First-principles data

1. the reaction MoF6* + SiCl3* → MoF5* + SiCl3F* on Mo/Si-terminated tetragonal MoSi2(110): rev-vdW-DF2 (remark: DFT didn't follow the whole path) length of the breaking Mo-F bond in the transition state 2.09 Å, length of the forming F-Si bond in the transition state 3.39 Å, abs(ν_imag) at the TS, rigid slab 28 cm-1, Q_ads^TS (Bader, net) -1.67 e, zero-point energy correction to the forward activation energy 0.00 eV